Computed values

a (130)-oriented Ba2NbSi2 surface (Ibam, orthorhombic) was studied in r²SCAN+rVV10, where its surface energy equals 0.6 J/m2.
a (0001)-oriented CaAl2C2 surface (P-3m1, trigonal) was studied in r2SCAN, where its surface energy equals 1.7 J/m2.
Within r2SCAN, a (101)-oriented OsIrSiP3 surface (Pm, monoclinic) is found to have a surface energy of 1.9 J/m2.
Within r2SCAN, the (0001) surface of ScHfRe3Al (P-3m1) is found to have a surface energy of 2.1 J/m2.
a (11-20)-oriented beryllium selenide surface (P6_3mc, hexagonal) was studied in r²SCAN+rVV10, where its surface energy equals 0.7 J/m2.
a (0001)-oriented Au4In3Sb3 surface (P3m1, trigonal) was studied in r2SCAN, where its surface energy equals 0.4 J/m2.
a (10-11)-oriented Si2O(BO3)2 surface (P321, trigonal) was studied in r2SCAN (remark: perhaps lowered by a distortion), where its surface energy equals 1.2 J/m2.
a (001)-oriented hafnium(IV) nitride surface (Pnma, orthorhombic) was studied in r2SCAN, where its surface energy equals 1.5 J/m2.
Within r2SCAN, the (11-22) surface of 8H-ZnS (P63mc) is found to have a surface energy of 0.7 J/m2.
a (10-10)-oriented Pt2B surface (P6_3/mmc, hexagonal) was studied in r2SCAN, where its surface energy equals 1.2 J/m2.
a (010)-oriented TaW2Mo surface (C2/m, monoclinic) was studied in r2SCAN, where its surface energy equals 3.3 J/m2.
a (11-20)-oriented lithium hydrogen difluoride surface (R-3m, rhombohedral) was studied in r2SCAN, where its surface energy equals 0.4 J/m2.
Within r²SCAN+rVV10, a (001)-oriented CsIn2GaTh3Te3 surface (Immm, orthorhombic) is found to have a surface energy of 0.3 J/m2.
a (10-2)-oriented Pt9Al surface (P-1, triclinic) was studied in r2SCAN, where its surface energy equals 1.6 J/m2.
Within r2SCAN, a (116)-oriented SmTc2Si2 surface (I4/mmm, tetragonal) is found to have a surface energy of 1.8 J/m2.
Within r2SCAN, a (001)-oriented Hf4TiN5 surface (I4/m, tetragonal) is found to have a surface energy of 1.6 J/m2.
a (010)-oriented Tl2Mg12Zn12Te13Se13 surface (P1, triclinic) was studied in r2SCAN, where its surface energy equals 0.5 J/m2.
Within r2SCAN, a (10-17)-oriented InGaTe2 surface (R3m, rhombohedral) (remark: may be polar) is found to have a surface energy of 0.3 J/m2.
Within r2SCAN, a (010)-oriented Ti3Ru6AlSi2 surface (Immm, orthorhombic) is found to have a surface energy of 2.6 J/m2.
Within r2SCAN, a (100)-oriented Al2SnS4 surface (I422, tetragonal) (remark: perhaps lowered by a distortion) is found to have a surface energy of 0.2 J/m2.
Within r2SCAN, a (10-1)-oriented Lu12Zr11PO41N surface (P1, triclinic) is found to have a surface energy of 1.1 J/m2.
a (11-26)-oriented CuBe3 surface (R3m, rhombohedral) was studied in r2SCAN, where its surface energy equals 2.3 J/m2.
a (110)-oriented trisodium vanadate surface (I-42m, tetragonal) was studied in r2SCAN, where its surface energy equals 0.5 J/m2.
a (101)-oriented Ag24OS7Br8 surface (P-1, triclinic) was studied in r2SCAN (remark: perhaps lowered by a distortion), where its surface energy equals 0.2 J/m2.
Within r2SCAN, a (10-10)-oriented Ta2Co3Si surface (P6_3/mmc, hexagonal) is found to have a surface energy of 2.8 J/m2.
a (110)-oriented CaGd2Al4SiO12 surface (I4_1/acd, tetragonal) was studied in r2SCAN, where its surface energy equals 1.8 J/m2.
a (010)-oriented W26C27 surface (Amm2, orthorhombic) was studied in r2SCAN, where its surface energy equals 3.3 J/m2.
Within r²SCAN+rVV10, a (13-41)-oriented Pt2MoP7F24 surface (R3m, rhombohedral) is found to have a surface energy of 0.1 J/m2.
The (10-2) surface of (H3O)UO2(HSeO3)(SeO4) (P2_1/c, monoclinic) was studied in r²SCAN+D4, where its surface energy equals 0.1 J/m2.
Within r2SCAN, a (111)-oriented WGa4 surface (Im-3m, cubic) is found to have a surface energy of 1.6 J/m2.
a (210)-oriented Y2RuIr surface (P4/mmm, tetragonal) was studied in r2SCAN, where its surface energy equals 1.9 J/m2.
a (501)-oriented B5AsP4 surface (C222_1, orthorhombic) was studied in r²SCAN+rVV10, where its surface energy equals 2.2 J/m2.